Formula  Space group  Theory  Result
barium lutetium uranium oxide (Ba2LuUO6)  I4/m  r2SCAN+U  electron mass (in the ab plane) 4.4 m_e; electron mass (along c) 3.4 m_e
calcium neptunium bromide (CaNpBr6)  C2/m  r2SCAN+rVV10  electron mass (along [101]) 3.8 m_e; electron mass (along [10−1]) 17 m_e
Ag2CuF4  C2/m  r2SCAN meta-GGA  electron mass (at 31° from the normal to the ab plane) 0.40 m_e; electron mass (at 10° from [10−1]) 0.48 m_e; electron mass (along b) 0.69 m_e
K3Np(PO4)2  P2_1/m  r2SCAN meta-GGA  electron mass (along b) 8.7 m_e
aluminum vanadium oxide (AlVO3)  P2_1/m  r2SCAN+U  electron mass (along a) 2.5 m_e; electron mass (normal to the ab plane) 21 m_e; electron mass (along b) 33 m_e
Hf-Ni-Al-Bi compound Hf2Ni2AlBi  I-42d  r2SCAN meta-GGA  electron mass (in the ab plane) 0.46 m_e; electron mass (along c) 1.2 m_e
radium actinium bismuth oxide (Ra2AcBiO6)  R-3  r2SCAN meta-GGA  electron mass (in the ab plane) 0.48 m_e; electron mass (along c) 0.51 m_e
rubidium rhodium uranium sulfide (Rb2Rh2US6)  C2/m  r2SCAN meta-GGA  electron mass (at 7° from a) 0.91 m_e; electron mass (along b) 1.3 m_e; electron mass (at 7° from the normal to the ab plane) 3.6 m_e
magnesium beryllium sulfide (MgBe2S3)  Cc  r2SCAN meta-GGA  electron mass (along [101]) 0.35 m_e; electron mass (along b) 0.37 m_e; electron mass (at 2° from [10−1]) 0.57 m_e
Be2ZnH6  Ibam  r2SCAN meta-GGA  electron mass (along a) 0.32 m_e; electron mass (along c) 0.73 m_e; electron mass (along b) 1.4 m_e
C7H7CuINO2  P21/c  r2SCAN+rVV10  electron mass (at 7° from the normal to the bc plane) 1.8 m_e; electron mass (at 7° from c) 9.7 m_e; electron mass (along b) 10 m_e
Na2Y2B2TeO10  P21/c  r2SCAN meta-GGA  electron mass (at 3° from the normal to the ab plane) 0.61 m_e; electron mass (along b) 0.71 m_e; electron mass (at 3° from a) 0.99 m_e
calcium bismuth antimonide (Ca3BiSb)  Pmmn  r2SCAN+rVV10  electron mass (along c) 0.38 m_e; electron mass (along a) 0.81 m_e; electron mass (along b) 4.6 m_e
Na2VO(P2O7)  P4bm  r2SCAN+U  electron mass (in the ab plane) 17 m_e
tetragonal lead bismuth niobate  -  r2SCAN meta-GGA  electron mass (in the ab plane) 0.32 m_e
PbTcO4Cl  C2/m  r2SCAN+rVV10  electron mass (along [10−1]) 1.5 m_e; electron mass (along b) 4.6 m_e; electron mass (at 22° from [101]) 7.3 m_e
Ra2Ca(BO3)2  C2/m  r2SCAN meta-GGA  electron mass (at 8° from the normal to the ab plane) 0.28 m_e; electron mass (across that direction) 0.53 m_e
lead gold fluoride (PbAuF4)  P-1  r2SCAN+rVV10  electron mass (at 15° from [1−11]) 0.69 m_e; electron mass (at 7° from b) 4.0 m_e; electron mass (at 27° from [10−1]) 27 m_e
rubidium aluminum phosphide (Rb6AlP3)  P2_1/m  r2SCAN+rVV10  electron mass (at 11° from the normal to the bc plane) 0.24 m_e; electron mass (at 11° from c) 0.28 m_e; electron mass (along b) 0.40 m_e
Sr(ClO3)2  Fdd2  r2SCAN meta-GGA  electron mass (along a) 2.0 m_e; electron mass (along b) 2.6 m_e; electron mass (along c) 2.9 m_e
AgHfF5  Immm  r2SCAN meta-GGA  electron mass (along c) 0.61 m_e; electron mass (along a) 0.67 m_e; electron mass (along b) 0.69 m_e
C12H10Cu3N36O2  P-1  r2SCAN+rVV10  electron mass (along a) 1.9 m_e
Na3PuO4(OH)2  Fdd2  r2SCAN meta-GGA  electron mass (along a) 22 m_e
(O2)SnF5  C2  r2SCAN+rVV10  electron mass (at 5° from the normal to the ab plane) 25 m_e
KFe3(SeO4)2(OH)6  R-3m  r2SCAN+U  electron mass (in the ab plane) 4.6 m_e
Li2FeP2O7  P21  r2SCAN+U  electron mass (along a) 15 m_e
LiCd2IO6  R-3  r2SCAN meta-GGA  electron mass (in the ab plane) 0.34 m_e; electron mass (along c) 0.33 m_e
Tl5PS4Br2  Amm2  r2SCAN+rVV10  electron mass (along b) 0.30 m_e; electron mass (along a) 0.47 m_e; electron mass (along c) 0.84 m_e
potassium tantalum vanadium oxide (KTaVO5)  C2/c  r2SCAN+U  electron mass (at 2° from [10−1]) 3.3 m_e; electron mass (at 6° from [101]) 4.0 m_e; electron mass (along b) 4.1 m_e
Cu2PuCl8  P-1  r2SCAN+rVV10  electron mass (at 14° from b) 7.1 m_e; electron mass (at 20° from [111]) 14 m_e
rubidium potassium bismuth bromide (Rb2KBiBr6)  P2_1/c  r2SCAN+rVV10  electron mass (along b) 0.99 m_e; electron mass (at 8° from a) 2.1 m_e; electron mass (at 8° from the normal to the ab plane) 3.0 m_e
NiRuSbO6  P-31c  r2SCAN+U  electron mass (in the ab plane) 2.1 m_e; electron mass (along c) 14 m_e